First-principles data

An H atom (neighbours Ga at 1.61 Å (which has 4 O), In at 2.03 Å (5 O); nearest O at 2.48 and 2.65 Å) at an O vacancy holding one H (charge +1; as H on metal; the missing O was bonded to 1 In and 2 Ga; nearest metals Ga at 1.5 Å, Ga at 2.0 Å, In at 2.5 Å, In at 3.2 Å and Ga at 3.6 Å) in amorphous InGaZnO4 cooled from the melt at 3 K/ps was studied in DFT (r2SCAN) (remark: such values missed their lab check, which had only other elements; a learned potential made the glass; includes a lasting rearrangement of the glass), where its nuclear quadrupole coupling constant C_Q of ²H equals 0.092 MHz and its asymmetry parameter of the nuclear quadrupole interaction equals 0.09.

gaseous SiF2Br (name: bromodifluorosilyl radical) was studied in ωB97X-D3(BJ), where its zero point energy (ZPE) equals 0.187 eV.

Within DFT (r2SCAN), one N atom replacing one O atom in amorphous In-Ga-Zn oxide (In:Ga:Zn atomic ratio 2:3:1) (charge 0, with N bonded to Ga at 1.97 Å, In at 2.14 Å, In at 2.28 Å, In at 2.29 Å) (remark: a learned potential made the glass) is found to have an atoms-in-molecules (AIM) charge on that nitrogen atom of -1.27 e.

The V(As)-V(Ga) associate in zinc blende GaAs (F-43m) (charge -1, spin 1/2, about Cs symmetry, nucleus: As with 4 Ga at 2.44 to 2.49 Å, 2.47 Å from the atom with the most spin, mean of 2 alike) was studied in hybrid DFT (HSE06) (remark: this charge is never the stable one; the isotropic part lacks core polarization; in a test radical the isotropic part was over 25% off the all-electron value), where its ⁷⁵As isotropic hyperfine coupling constant a_iso equals 42.8 MHz and its ⁷⁵As anisotropic hyperfine constant b (A∥ = a + 2b) equals 13.0 MHz.

The reaction O-Zr(C5H5)(NMe2)2* + O3 → O-Zr(C5H5)(NMe2)(NMeCH2-OOOH)* (oxidant's insertion; following O-H* + ZrCp(NMe2)3 → O-Zr(C5H5)(NMe2)2* + HNMe2; the grafted Zr is bonded to one O of the surface) on α-cristobalite SiO2(101) with 4.9 Q3 silanols (single Si-OH) per nm² (lateral cell area of 1.63 nm²) was studied in r²SCAN+rVV10 (remark: not checked against measurements; a lower path may exist; one determinant describes ozone poorly), where its energy of the transition state above the separated reactants equals -0.60 eV and its reverse barrier height Eb,rev equals 1.60 eV.

The reaction HfCp(OMe)3 → Hf(C5H5)(OMe)2* + OMe* (HfCp(OMe)3 = (cyclopentadienyl)trimethoxohafnium) on amorphous HfO2 surface bearing 6.7 OH groups per nm² (1.19 nm² supercell, gas pressure 10 Pa) was studied in transition-state theory on r²SCAN+rVV10 (remark: this method missed its lab check on sticking probabilities; a lower path may exist; one patch of a glass that a learned potential made; the product can fall back, so it assumes a further step that takes 1 s; with estimated vibrations), where its log10 of the site-normalized net reaction rate in s⁻¹ at 150 °C, with competing channels neglected equals -4.5, its log10 of the site-normalized net reaction rate in s⁻¹ at 250 °C, with competing channels neglected equals -3.5, its log10 of the site-normalized net reaction rate in s⁻¹ at 350 °C, with competing channels neglected equals -2.8 and its log10 of the site-normalized net reaction rate in s⁻¹ at 450 °C, with competing channels neglected equals -3.7.

Within HSE06 + Boltzmann transport with a constant mean free path, ZrPd (Cmcm) (at the r2SCAN equilibrium geometry, lattice constants ordered a < c < b) (remark: not checked against measurements; the lattice has imaginary phonons at 295 K in one or more functionals) is found to have an orbital magnetoresistance with the field perpendicular to the current (three-axis average, field × mean free path = 100 T nm) of 0.99 %, an orbital magnetoresistance with the field perpendicular to the current (three-axis average, field × mean free path = 1000 T nm) of 32 %, a longitudinal Lorentz-force magnetoresistance Δρ/ρ0 (three-axis mean, B × mean free path = 100 T nm) of 0.52 % and a longitudinal Lorentz-force magnetoresistance Δρ/ρ0 (three-axis mean, B × mean free path = 1000 T nm) of 15 %.

Within r²SCAN ΔSCF on r²SCAN+rVV10 geometries, an N atom (in C2H6N; bonded to 2 C, and to Si of the surface) of reacted Sn(NMe2)4 (split into C6H18N3Sn (on Si) and C2H6N (on Si)) on Si(100)-(2×1), with one H on each dimer atom (coverage 0.85 per nm²) (remark: not checked against measurements; other products may be lower) is found to have a N 1s core-level shift relative to N bonded to 2 C and Sn in gas-phase Sn(NMe2)4 of -0.58 eV, an initial-state N 1s binding-energy shift vs. N bound to 2 C and Sn in gas-phase TDMASn of 0.62 eV and a final-state (screening) part of the N 1s shift (relative to N bonded to 2 C and Sn in gaseous Sn(NMe2)4) of -1.20 eV.

N(O) in rutile TiO2 (P4_2/mnm) was studied in DFT (r2SCAN) (remark: this charge state isn't settled), where its dNN(N–O) at q = +5 equals 1.40 Å, its displacement of N from the lattice site in charge state +5 equals 1.73 Å, its dNN(N–O) at q = +4 equals 1.35 Å and its displacement of N from the lattice site in charge state +4 equals 1.35 Å.

Within ωB97M-V/C-PCM//B3LYP-D4 with no outer waters, the reaction [Al(H2O)6]³⁺ + C6H12NO4⁻ ⇌ [Al(C6H13NO4)(OH)(H2O)4]²⁺ + H2O in aqueous solution (ligand, in any protonation state: bicinate) (remark: the same calculation in ωB97M-V/SMD missed its lab check) is found to have a log stability constant (log₁₀ K) at 25 °C of 27.8.

Within rev-vdW-DF2, MoOCl2 on the Si-terminated tetragonal MoSi2(112) surface at an initial O coverage of 12.1 atoms/nm² (lateral cell area: 1.24 nm²) (remark: the surface itself rearranges; the layer rearranges into a higher form than its reference, and a lower one may exist; an adsorbed state may be short-lived; the layer has a lower arrangement that the search missed; may include a further rebuilding of the surface) is found to have a shortest Mo-Si distance (adsorbate Mo, surface Si) of 2.48 Å, a shortest bond from adsorbate Mo to surface Mo of 3.12 Å, a shortest Cl-Si distance (adsorbate Cl, surface Si) of 2.21 Å, a shortest O-Si distance (adsorbate O, surface Si) of 1.69 Å, a shortest O-Mo distance (adsorbate O, surface Mo) of 2.20 Å and a longest Mo-Cl bond length in the adsorbate of 2.54 Å.

Within hybrid DFT (HSE06), the V(O)-V(Zr) associate in m-ZrO2 (lowest formation energy configuration for each q) (remark: not checked against measurements) is found to have a lowest of the three principal elastic dipole components, charge -2, Fermi level pinned to the VBM (positive = lattice dilation) of -1.9 eV, an intermediate principal value of the force dipole tensor (elastic dipole, positive for dilation of the crystal) in the -2 charge state, EF at the valence band top of 4.1 eV and a largest principal value of the elastic dipole tensor in charge state -2 with the Fermi level at the VBM (positive for lattice expansion) of 9.6 eV.

the process CF2ICF2I(g) + e⁻ → CF2ICF2(g) + I⁺(g) + 2e⁻ (parent molecule: tetrafluoro-1,2-diiodoethane) was studied in PBE0-D3(BJ)//ωB97X-D3(BJ), where its Eth (thermochemical, 0 K) equals 12.42 eV.

The C(Ge)-N(Ge) associate in diamond-cubic Ge (at the measured lattice, charge -1, atom: C with 3 Ge at 1.94 Å, part of the defect) was studied in PBEsol ΔSCF on r²SCAN geometries (remark: such values missed their lab check; one k-point can split like atoms by about 0.3 eV; less sure, as charge may have moved towards the hole), where its C 1s binding energy minus that of carbon substituting for germanium in charge state 0 equals -1.61 eV.

Within scalar-relativistic CCSD(T), an isolated neutral Na–V atom pair (energies in the center-of-mass system, collision at zero impact parameter, lowest state found) (remark: not checked against measurements; less sure, as one determinant describes the pair poorly) is found to have a turning-point distance for a collision energy of 1 eV of 1.989 Å and a turning-point distance for a collision energy of 3 eV of 1.731 Å.

Within scalar-relativistic MP2, an isolated pair of neutral Mn and Zn atoms (lowest electronic state found, spin-unrestricted) (remark: unlike r2SCAN's) is found to have a Nα − Nβ at R = 0.9 Å of 1, a Nα − Nβ at R = 1.4 Å of 5 and a Nα − Nβ at R = 1.5 Å of 5.

Co(11-28) surface (P6_3/mmc) (off-cut from (0001), not reconstructed) was studied in RPBE on rescaled PBEsol geometries (remark: not checked against measurements), where its work function equals 4.19 eV. When Co (hcp, P63/mmc) is measured, the work function is 5 eV.

Within transition-state theory on r²SCAN+rVV10, the reaction OH* + aniline → NHPh* + H2O on model of the native oxide film on cobalt, wurtzite CoO(0001) with bridging OH at a surface density of 5.7 nm⁻² (1.40 nm² supercell, gas pressure 10 Pa) (remark: this method missed its lab check on sticking probabilities; includes a rearrangement of the surface) is found to have a log10 of the site-normalized net reaction rate in s⁻¹ at 150 °C, with competing channels neglected of -0.6, a log10 of the site-normalized net reaction rate in s⁻¹ at 250 °C, with competing channels neglected of 2.1, a log10 of the site-normalized net reaction rate in s⁻¹ at 350 °C, with competing channels neglected of 2.3 and a log10 of the site-normalized net reaction rate in s⁻¹ at 450 °C, with competing channels neglected of 2.4.

Within PBE0-D3(BJ)//ωB97X-D3(BJ), the gas-phase dissociation ZnMe(SH) → ZnMe + SH (remark: not checked against measurements) is found to have an energy required to break the bond at T = 0 K of 3.65 eV.

Within RPBE, the vacancy-mediated jump of one Mg solute atom into an adjacent vacant W site in W (Im-3m) (2.74 Å hop along (0.5, 0.5, 0.5) in fractional coordinates) (remark: not checked against measurements) is found to have an activation barrier for the jump of 0.59 eV.

the dissociation of MoHCl3⁻ into MoCl3 and H⁻ in the gas phase was studied in ωB97M-V//ωB97X-D3(BJ) (remark: not checked against measurements), where its energy of dissociation at 0 K equals 4.16 eV.

The reaction RuO4 → RuO3* + O* at a full inhibitor layer of 1,3-dimethylimidazol-2-ylidene (bound by IMe → C5H7N2* + ½ H2; 3.4 per nm²) on pristine Cu(111) (slab cell with a surface area of 1.48 nm²) was studied in r²SCAN+rVV10 (remark: not checked against measurements; the inhibitors move aside, over an unknown barrier), where its saddle-point energy relative to the isolated reactants equals -2.55 eV, its activation energy from the adsorbed state equals 0.87 eV, its ΔETS, inhibited minus uninhibited surface, each at its best site equals 0.26 eV and its energy of the adsorbed products relative to the separated reactants equals -3.23 eV.

wurtzite AlN with Be on 2.08% of the cation sites and O on 2.08% of the anion sites (zero pressure, one Al47BeN47O SQS) was studied in hybrid DFT (HSE06) (remark: this method missed its lab check), where its calculated VBM–CBM gap (counting any defect levels) equals 5.59 eV.

Within r²SCAN with half a core hole, an O atom (neighbours Zn at 2.01 Å (which has 4 O), In at 2.07 Å (4 O), In at 2.20 Å (6 O); 2.69 Å from the defect) at an O vacancy (charge +2; the missing O was bonded to 2 In and 2 Zn; nearest metals Zn at 2.1 Å, In at 2.3 Å, In at 2.5 Å, Zn at 3.0 Å and Zn at 3.1 Å) in amorphous In-Zn oxide (In:Zn = 1:1) (remark: such values missed their lab check; a learned potential made the glass) is found to have a chemical shift of the O K absorption edge onset vs. the same atom with the defect absent of -0.35 eV and a shift in the center of gravity of the O K-edge absorption relative to the same atom without the defect of -0.61 eV.

Within rev-vdW-DF2, HF on I/Ru(0001) at an I precoverage of 5.9 atoms/nm² (lateral cell area: 1.02 nm²) (remark: this method missed its lab check on clean surfaces) is found to have a ΔE_ads (negative for stable adsorption) of -0.32 eV and a ΔΔE_ads vs. clean surface (positive = weaker binding) of -0.10 eV.

H trapped at a vacancy of C in TaC (Fm-3m) (H next to 6 Ta) was studied in DFT (r2SCAN), where its lowest of the three local vibrational mode energies of H (host atoms fixed) equals 71 meV, its energy quantum of the second-highest of the three localised hydrogen vibrations with the host held fixed equals 71 meV and its ħω_max of the three H modes (fixed host) equals 71 meV.

gaseous IrO2 (name: iridium dioxide) was studied in r²SCAN-D4//ωB97X-D3(BJ) (remark: not checked against measurements), where its IP_vert equals 11.02 eV, its adiabatic ionization energy equals 10.39 eV, its E(neutral) − E(anion) with both at the neutral equilibrium geometry equals 3.44 eV, its EA_ad equals 3.51 eV and its vertical electron detachment energy of the anion equals 3.54 eV.

Within transition-state theory on r²SCAN+rVV10, a single Ni atom adsorbed on Ag(111) (remark: this method missed its lab check on barriers; only a scale, as the barrier is under 3 kT) is found to have a rate constant k_hop(25 °C) per path, easiest direction of 1.2e+11 s⁻¹, a rate constant k_hop(100 °C) per path, easiest direction of 2.1e+11 s⁻¹, a rate constant k_hop(250 °C) per path, easiest direction of 4e+11 s⁻¹ and a rate constant k_hop(400 °C) per path, easiest direction of 5.8e+11 s⁻¹.

Within r²SCAN + T-matrix and Boltzmann transport, Cu(i) in zinc blende BP (charge state +1, free-carrier scattering neglected, defect concentration 1 × 10²⁰ cm⁻³, T = 300 K, RTA) (remark: this method missed its lab check on dopants that give free carriers) is found to have a phonon frequency at 50% thermal conductivity accumulation of 6.3 THz and a phonon mean free path at 50% cumulative thermal conductivity of 110 nm.

Within HSE06 ΔSCF on r²SCAN geometries, an O atom (neighbours Ga at 1.87 Å (which has 4 O), Ga at 1.88 Å (4 O), Ga at 2.04 Å (5 O)) in amorphous phase of In-Ga-Zn-O with 1:3:2 cation stoichiometry (non-defective cell, melt-quench realization 2) (remark: not checked against measurements; a learned potential made the glass) is found to have a XPS chemical shift ΔEb of the O 1s level relative to its mean in the defect-free film of 0.57 eV.

Within r²SCAN on HSE06 geometries, the C(Si)-V(Si) associate in 4H-SiC (4H polytype, charge -1, spin 3/2, on the hexagonal site of Si and the quasi-cubic site of Si, about Cs symmetry, nucleus: Si with 4 C at 1.84 to 1.93 Å, 3.52 Å from the atom with the most spin, mean of 2 alike) is found to have a net spin within the atom's Voronoi cell of 0.010 electrons.

interfacial P in the Ir(111)/SiO2(0001) coincidence interface (crystalline SiO2, α-quartz structure, O-terminated) (interfacial solute density of one atom per 0.83 nm², 13:4 surface cells in coincidence at 13.9°, SiO2 side strained by -0.4% and -0.4%) was studied in DFT (r2SCAN) (remark: this method missed its lab check; an idealized interface, with no sites tried inside the SiO2; the partner has distorted; the fracture surfaces are metastable; the bare oxygen-rich face may have a lower form), where its ΔW_sep per solute atom (Rice-Wang), solute on the Ir fracture surface, negative for embrittlement equals 0.33 eV and its segregation-induced change in ideal work of fracture per unit area, solute ending up on the Ir fracture surface equals 0.06 J/m2.